{"compound": "adsorbate-free GaSb(110)", "system": "etch step Cl2(g) → Cl (on 1 Ga) + Cl (on 1 Sb) (Cl2 breaking its Cl-Cl bond), 1.58 nm² slab model", "method": "r²SCAN+rVV10", "Δμz per cell (surface with adsorbed products − initial surface, z pointing out of the surface) [e Å]": -0.37}
{"compound": "gaseous Ca(O2CH)", "system": "name: (formato)calcium", "method": "G0W0@ωB97X-D3(BJ)//ωB97X-D3(BJ)", "remark": "not checked against measurements", "EB of occupied level 7 (numbered from the HOMO, degenerate levels grouped) [eV]": 20.1, "EB of occupied level 8 (numbered from the HOMO, degenerate levels grouped) [eV]": 30.3, "EB of occupied level 9 (numbered from the HOMO, degenerate levels grouped) [eV]": 33.2}
{"compound": "cubic ScAl2", "space_group": "#227", "system": "carbon at an interstitial site next to a scandium-site vacancy (C_{i}–V_{Sc}), in a hole beside the vacant site", "method": "r²SCAN", "relaxation volume V_rel calculated with a supercell of 192 lattice sites [Å³]": 5.1, "minimum interatomic distance between the defect atom and Al [Å]": 1.90, "d(C–vac) [Å]": 3.82}
{"compound": "hexagonal La2O3", "system": "oxygen self-interstitial next to an oxygen self-interstitial (O_{i}–O_{i}), charge -1, spin 1/2, about C1 symmetry, nucleus: La with 7 O at 2.32 to 2.78 Å, 4.81 Å from the atom with the most spin", "method": "HSE", "remark": "this charge is never the stable one", "local spin population from Voronoi analysis [electrons]": 0.007, "s-projected spin magnetization within the atom's PAW sphere [electrons]": 0.001, "p-projected spin magnetization within the atom's PAW sphere [electrons]": 0.003, "d-projected spin magnetization within the atom's PAW sphere [electrons]": 0.002, "f-orbital spin population in the atom's PAW sphere [electrons]": 0.001}